First-principles data

According to r²SCAN with HSE06 band edges, the point defect Cr_Zn in ordered Mg₀.₂₅Zn₀.₇₅Se in P4̄3m, No. 215 (alloy with an ordered atomic arrangement) (remark: such peaks were too low in GaN; this method missed its lab check on levels) has a peak photon energy emitted if electron capture by the +1 charge state is radiative of 1.39 eV.

At the r²SCAN with HSE06 band edges level, the point defect Cr_Al in YAG (Y₃Al₅O₁₂) (substitutional site 16a, coordination number 6 with O ligands, mean bond length at the site 1.92 Å) (remark: such peaks were too low in GaN; this method missed its lab check on levels) shows a peak photon energy emitted if electron capture by the +1 charge state is radiative of 3.24 eV.